Simulation summary

| Compound | Symmetry | Case | Theory | Remark | Result |
|---|---|---|---|---|---|
| diamond-cubic Ge | Fd-3m | Pt on Ge's site, at the measured lattice, charge +1, spin 1/2, about C3v symmetry, nucleus: Ge with 4 Ge at 2.45 Å, 7.97 Å from the atom with the most spin, mean of 3 alike | PBEsol on HSE06 geometries | sensitive to the k-mesh | net spin on the atom (in its Voronoi cell) 0.013 electrons |
| 4H-carborundum | - | substitutional vanadium on the silicon site next to substitutional magnesium on the silicon site, 4H polytype, charge -2, spin 1/2, on the quasi-cubic site of Si and the quasi-cubic site of Si, about C1 symmetry, nucleus: Si with 4 C at 1.81 to 1.91 Å, 3.1 Å from the atom with the most spin | PBEsol on HSE06 geometries | - | net spin on the atom (in its Voronoi cell) 0.010 electrons |
| m-zirconium oxide | - | vacancy–strontium complex (V_O–Sr_Zr), charge -1, spin 1/2, on the O site with 3 Zr at a mean 2.09 Å, about C1 symmetry, nucleus: Zr with 6 O at 2.00 to 2.28 Å, 3.59 Å from the atom with the most spin | r²SCAN on HSE06 geometries | - | net spin on the atom (in its Voronoi cell) 0.233 electrons |
| monoclinic HfO2 | P21/c | interstitial Ag, charge 0, spin 1/2, about C1 symmetry, nucleus: Hf with 7 O at 2.09 to 2.32 Å and 1 Ag at 2.57 Å, 2.57 Å from the atom with the most spin | PBEsol on HSE06 geometries | this charge is never the stable one | net spin on the atom (in its Voronoi cell) 0.120 electrons |
| HfZrO4 (hafnium zirconate) | Pc | yttrium–titanium complex (Y_Hf–Ti_Hf), polar orthorhombic phase, Hf and Zr in alternate (001) planes, charge 0, spin 1/2, about C1 symmetry, nucleus: Zr with 7 O at 2.03 to 2.25 Å, 3.18 Å from the atom with the most spin | PBEsol on HSE06 geometries | a lower, rearranged state exists | net spin on the atom (in its Voronoi cell) -0.004 electrons |
| β-trisilicon tetranitride | - | substitutional niobium on the silicon site (Nb_Si), charge 0, spin 1/2, about Cs symmetry, nucleus: Si with 4 N at 1.73 to 1.75 Å, 4.58 Å from the atom with the most spin | hybrid DFT (HSE06) | - | net spin on the atom (in its Voronoi cell) 0.004 electrons; net s spin on the atom (in its PAW sphere) 0.001 electrons; net p spin on the atom (in its PAW sphere) 0.002 electrons |
| diamond cubic elemental silicon | - | zinc–bismuth complex (Zn_Si–Bi_Si), charge 0, spin 1/2, about Cs symmetry, nucleus: Si with 3 Si at 2.33 to 2.35 Å and 1 Bi at 2.63 Å, 6.25 Å from the atom with the most spin | PBEsol on HSE06 geometries | probably depends on the cell's size | net spin on the atom (in its Voronoi cell) 0.019 electrons |
| alpha-Al2O3 | R-3c | C on O's site next to interstitial Cu, charge +1, spin 1, about C1 symmetry, nucleus: Cu with 1 C at 1.89 Å, 5 O at 1.98 to 2.11 Å and 2 Al at 2.21 to 2.27 Å, part of the defect, 1.89 Å from the atom with the most spin | PBEsol on HSE06 geometries | - | net spin on the atom (in its Voronoi cell) 0.474 electrons |